Simulation summary

CrB-type nickel monoboride, -1.5% uniaxial strain along [010] by AM05 -> N(E) within ~0.2 eV of EF 0.284 states/eV per atom, average vF 4.527 10⁵ m/s, strain energy per atom 2.197 meV/atom, uniaxial stress (+ tensile, − compressive) -6.003 GPa
V3B4 (Immm) by WC -> N(E) within ~0.2 eV of EF 0.408 states/eV per atom